Simulation summary

rhombohedral CrMoO₃ (0001) surface [R3̄, rhombohedral] / r2SCAN+U / surface energy: 1.62 J/m^2